PBE0-D3(BJ)/SMD//B3LYP-D4 gives the aqueous oxidation of the Si-Ge bond of Si(OH)2-Ge on an edge of a ten-atom cage cut from silicon and capped with H, as on a (100) face, with Si elsewhere (a cluster model of SiGe) by H2O2 (3 further explicit waters, etchant at 1 mol/L, multistep oxidation) (remark: this method missed its lab check; the change with temperature is unreliable; ωB97M-V's barriers for Ge and SiGe are far above those from measured etch rates) a log10 of the per-bond transition state theory rate in s⁻¹ at 80 °C in 1 M etchant of 1.0.

LC-ωPBE-D3(BJ)/SMD//B3LYP-D4 predicts that the aqueous cleavage of the Sn-O bond of Sn(CH3)2(OH)-OSn(OH)2CH3 (a cluster model of a tin-oxo resist) by F⁻ (3 further explicit waters, etchant at 1 mol/L, a path on which the metal first binds the new group) (remark: this method missed its lab check; the change with temperature is unreliable; rough, as its top isn't a saddle; the metal has fewer neighbors than in many solids, so may react far more easily than its film; the metal may hold too few waters; ωB97M-V's barriers on metals are below measured ones; forms with a further bridge, which can be much lower, were left out) has a log10 of the per-bond transition state theory rate in s⁻¹ at 80 °C in 1 M etchant of 7.2.

ωB97M-V/C-PCM//B3LYP-D4 predicts that aqueous Ga-O scission with HF as the etching species (GaF2(H2O)-OGa(OH)2(H2O) cluster for Ga2O3) (plus 3 explicit H2O, etchant conc. 1 M, route beginning with attachment of the incoming group to the metal) (remark: this method missed its lab check; the change with temperature is unreliable; the metal has fewer neighbors than in many solids, so may react far more easily than its film; the metal may hold too few waters; ωB97M-V's barriers on metals are below measured ones; forms with a further bridge, which can be much lower, were left out) has a log10 of the per-bond transition state theory rate in s⁻¹ at 80 °C in 1 M etchant of 6.5.

LC-ωPBE-D3(BJ)/SMD//B3LYP-D4 gives the Si-O bond-breaking step in wet etching of low-k OSG (modeled by the Si(CH3)(OH)2-OSiH3 cluster) by H3PO4 plus H3O⁺ in water (explicit solvation by 3 extra waters, 1 molar etchant in preassociated form, associative channel) (remark: this method missed its lab check; the change with temperature is unreliable) a common logarithm of the transition-state theory (TST) rate per bond per second with 1 molar pre-associated etchant at 80 °C of -1.1 and a common logarithm of the transition-state theory (TST) rate per bond per second with 1 molar pre-associated etchant at 160 °C of -0.7.

ωB97M-V/C-PCM//B3LYP-D4 gives the aqueous oxidation of the Si-P bond of SiH2(OH)-PH2 (a cluster model of phosphorus-doped silicon) by ClO⁻ (stepwise oxidation mechanism, 3 additional explicit waters, etchant concentration 1 mol/L) (remark: this method missed its lab check; the change with temperature is unreliable; only the oxidant's O transfer was searched, and its Cl transfer may be much faster) a log10 of the per-bond transition state theory rate in s⁻¹ at 80 °C in 1 M etchant of 5.2.

LC-ωPBE-D3(BJ)/SMD//B3LYP-D4 predicts that Si–Ge oxidation by HOCl(aq) in SiGe modeled as the SiH2(GeH3)-GeH3 cluster (3 additional explicit water molecules, 1 M etchant, single-step oxidation) (remark: this method missed its lab check; the change with temperature is unreliable; only the oxidant's O transfer was searched, and its Cl transfer may be much faster; ωB97M-V's barriers for Ge and SiGe are far above those from measured etch rates) has a log10 of the per-bond transition state theory rate in s⁻¹ at 80 °C in 1 M etchant of -6.7.

r2SCAN-D4/SMD//B3LYP-D4 predicts that neutral Si–O bond hydrolysis in Si(OH)2F–OSi(OH)3 (SiO2 cluster model) in water (with 1 more explicit water, in pure H2O, adduct-forming associative path) (remark: this method missed its lab check; the change with temperature is unreliable) has a log₁₀(k_TST/s⁻¹) per bond (pure H₂O, 80 °C) of 1.6 and a log₁₀(k_TST/s⁻¹) per bond (pure H₂O, 160 °C) of 1.9.

LC-ωPBE-D3(BJ)/SMD//B3LYP-D4 gives the Si–O bond-breaking reaction of the OH⁻ anion with the gallium silicate cluster SiF3-OGa(OH)2(H2O) in water (associative pathway, 3 additional explicit waters, etchant concentration 1 mol/L) (remark: this method missed its lab check; the change with temperature is unreliable; the vibrations don't confirm a saddle; the metal has fewer neighbors than in many solids, so may react far more easily than its film; the metal may hold too few waters; forms with a further bridge, which can be much lower, were left out) a log10 of the per-bond transition state theory rate in s⁻¹ at 80 °C in 1 M etchant of 7.7.

LC-ωPBE-D3(BJ)/SMD//B3LYP-D4 gives the aqueous cleavage of the Zr-N bond of ZrF3-NH2 (a cluster model of the oxidised surface of a nitride of Zr) by HF2⁻ (3 further explicit waters, etchant at 1 mol/L, a path on which the metal first binds the new group) (remark: this method missed its lab check; the change with temperature is unreliable; the metal has fewer neighbors than in many solids, so may react far more easily than its film; the metal may hold too few waters; ωB97M-V's barriers on metals are below measured ones) a log10 of the per-bond transition state theory rate in s⁻¹ at 80 °C in 1 M etchant of 5.8.

r2SCAN-D4/SMD//B3LYP-D4 gives the aqueous cleavage of the Si-Ge bond of SiH-Ge at a corner of a ten-atom cage cut from silicon and capped with H, as on a (111) face, with Si elsewhere (a cluster model of SiGe) by HF (associative pathway, 3 additional explicit waters, etchant concentration 1 mol/L) (remark: this method missed its lab check; the change with temperature is unreliable; rough, as its top isn't a saddle; ωB97M-V's barriers for Ge and SiGe are far above those from measured etch rates) a log10 of the per-bond transition state theory rate in s⁻¹ at 80 °C in 1 M etchant of -5.4.

PBE0-D3(BJ)/SMD//B3LYP-D4 gives the aqueous cleavage of the Si-Si bond of Si(SiH3)2(OH)-SiH3 (a cluster model of silicon) by OH⁻ (no further explicit waters, etchant at 1 mol/L, associative path) (remark: this method missed its lab check; the change with temperature is unreliable; with so few waters the barrier may be far off) a log10 of the per-bond transition state theory rate in s⁻¹ at 80 °C in 1 M etchant of 2.8.

ωB97M-V/C-PCM//B3LYP-D4 gives the aqueous cleavage of the Si-As bond of SiH2(OH)-AsH2 (a cluster model of arsenic-doped silicon) by F⁻ with NH4⁺ (explicit solvation by 3 extra waters, 1 molar etchant in preassociated form, associative channel) (remark: this method missed its lab check; the change with temperature is unreliable) a common logarithm of the transition-state theory (TST) rate per bond per second with 1 molar pre-associated etchant at 80 °C of 5.8.

ωB97M-V/C-PCM//B3LYP-D4 gives aqueous Si-O scission with H3PO4 as the etching species (Si(OH)3-OSi(OH)3 cluster for SiO2) (associative pathway, 3 additional explicit waters, etchant concentration 1 mol/L) (remark: this method missed its lab check) a log10 of the per-bond transition state theory rate in s⁻¹ at 25 °C in 1 M etchant of 0.1.

ωB97M-V/C-PCM//B3LYP-D4 predicts that the aqueous cleavage of the Si-C bond of SiF3-CH2Si(OH)3 (a cluster model of SiC or SiCO) by water (3 further explicit waters, in pure water, associative path) (remark: this method missed its lab check; the change with temperature is unreliable) has a log₁₀(k_TST/s⁻¹) per bond (pure H₂O, 80 °C) of -12.9 and a log₁₀(k_TST/s⁻¹) per bond (pure H₂O, 160 °C) of -9.7.

LC-ωPBE-D3(BJ)/SMD//B3LYP-D4 gives attack by two HF(aq) on the SiN_x model cluster SiH(OH)2-NHSiH3 with rupture of the Si–N bond (explicit solvation by 3 extra waters, 1 molar etchant in preassociated form, associative channel) (remark: this method missed its lab check; the change with temperature is unreliable; ωB97M-V's Si-N barriers are far below those from measured etch rates) a common logarithm of the transition-state theory (TST) rate per bond per second with 1 molar pre-associated etchant at 80 °C of 4.2.

ωB97M-V/C-PCM//B3LYP-D4 gives the Si-Si bond of the silicon cluster model Si(OH)3-Si(OH)3 undergoing oxidation by H2O2 in aqueous solution (stepwise oxidation mechanism, 3 additional explicit waters, etchant concentration 1 mol/L) (remark: this method missed its lab check; the change with temperature is unreliable) a log10 of the per-bond transition state theory rate in s⁻¹ at 80 °C in 1 M etchant of -2.0.